DFT results

According to r²SCAN, Zr5Zn4Al (P4/mmm) has a ⟨q_Bader⟩(Zr) of 1.03 e, a ⟨q_Bader⟩(Zn) of -1.07 e and a ⟨q_Bader⟩(Al) of -0.90 e.
According to r2SCAN+rVV10, Tl3Sr2PaSe6 (C2/m) has a ⟨q_Bader⟩(Tl) of 0.56 e, a ⟨q_Bader⟩(Sr) of 1.50 e, a ⟨q_Bader⟩(Pa) of 2.15 e and a ⟨q_Bader⟩(Se) of -1.14 e.